Computed values

At the DFT-PBEsol level, Pt₈PdAl₂ [#12] shows a bulk modulus of 246 GPa.

According to DFT (r2SCAN), a C-on-B substitution in CaPt₃B [#187] (1 of 6 replaced) has a substitution energy of 3.02 eV.

At the MACE-MPA-0 (machine-learned potential) level, the neutral N vacancy (site 8 of 8) in YSc₅Ga₂N₈ [#8] (48-atom simulation cell, with respect to the elemental phases) shows a defect formation energy of 3.10 eV.

At the hybrid DFT (HSE06) level, Y substituting for Sr (site 2 of 4) in Sr7Ca3 [P-1] (1 in 21) shows a substitution energy of 0.74 eV.

According to DFT-PBEsol, the (112̄0) face of CoCuSnBi [#156] (6.1 Å thick) has a work function of 4.38 eV.

At the r2SCAN+SOC level, the (001) surface of PtPd8Sn2 [Immm] (17.8 Å film) shows a density of states within about 0.2 eV of the Fermi level of 0.549 states/eV per atom.

According to hybrid DFT (HSE06), PdPS [P213] has a density of states within about 0.4 eV of the Fermi level of 0.367 states/eV per atom.

According to TM, WTiMo₂Se₇S [#1] (close dopant pair) (remark: doubtful: it includes the strain energy of another functional's geometry) has an interaction energy of the pair (negative for attraction) of 0.022 eV.

At the DFT (r2SCAN) level, Ba substituting for K in KLa2TaO6 [R3] (1 in 4) shows a net spin moment of the cell of 1 μB and a largest spin moment on one atom of 0.251 μB.

According to DFT-PBEsol, Si₂S₃O [#5] has a volume of 20.1 Å³/atom.

According to N12-SX, the (112̄0) face of NaAcTe₂ [#166] (7.1 Å thick) has a calculated band gap of 1.85 eV.

At the r2SCAN+SOC level, a neutral native Ga interstitial in LaIr₂GaGe [#129] (30-atom simulation cell, with respect to the elemental phases) (remark: doubtful: it includes the strain energy of another functional's geometry) shows a defect formation energy of 2.90 eV.

At the optPBE-vdW level, Ni substituting for Pd in Y2Pd2In [P4/mbm] (1 in 12) shows a density of states within about 0.4 eV of the Fermi level of 0.620 states/eV per atom.

At the HSE12 level, the (100) face of Sn₄GeTe₅ [#79] (14.7 Å thick) shows an electron affinity of 3.55 eV.

According to hybrid DFT (HSE06), GeTe₂ [#164] has a density of states within about 0.4 eV of the Fermi level of 0.500 states/eV per atom.

According to DFT (r2SCAN), the (112̄0) face of Pt₂AuCu [#166] (12.4 Å thick) has a mean distance to the nearest neighbour of 2.625 Å, a distance between the film's outermost nuclei of 11.43 Å and a shortest distance between two atoms of 2.528 Å.

According to DFT (LDA), a P-on-Si substitution in Li₄Mg₂SiGe [#35] (1 of 4 replaced) (remark: doubtful: the moment doesn't fit the electron count, so bands are partly filled on this k-mesh) has a net spin moment of the cell of 0.522 μB and a largest spin moment on one atom of 0.028 μB.

According to DFT (r2SCAN), Ag₂CdGeSTe₃ [#40] has a density of 5.681 g/cm³, a mean distance to the nearest neighbour of 2.544 Å, a lattice constant a of 8.862 Å, a lattice constant b of 8.619 Å, a lattice constant c of 12.48 Å and a mean distance from S to its 4 nearest neighbours of 2.524 Å.

At the r2SCAN+D3(BJ)-ATM level, an Ag-on-Al substitution in AlN [#225] (1 of 27 replaced) shows a net spin moment of the cell of 2 μB and a largest spin moment on one atom of 0.666 μB.

According to DFT (r2SCAN), a neutral S-on-P antisite defect in CuPS [#62] (24-atom supercell) has a density of states within about 0.4 eV of the Fermi level of 0.102 states/eV per atom.

According to DFT (r2SCAN), the (010) surface of TaW3Mo4 [Immm] (6.7 Å film) has a surface energy of 3.31 J/m2.

According to DFT-PBEsol, LaYSb [#129] has a bulk modulus of 61 GPa.

At the hybrid DFT (HSE06) level, the (10-11) surface of Sn3As2S6 [P-3] (13.2 Å film) shows a calculated smallest direct gap of 1.896 eV.

According to DFT (r2SCAN), a substitutional Si atom (site 1 of 2) in 4H-Ag (1 of 36 replaced) has a lattice constant a of 2.902 Å, a lattice constant c of 9.445 Å, a mean distance from the doped site to its 12 nearest neighbours of 2.877 Å and a change in volume per atom of -0.572 %.